Formula; Symmetry; Method; Remark; Result
tetragonal Al1 B2 N2 P1; #119; DD-r²SCANH; -; calculated lowest direct bandgap 2.478 eV
Ta3SnPb2Se6; P-62m; LDA; doubtful: it includes the strain energy of another functional's geometry; E_f -0.67 eV atom⁻¹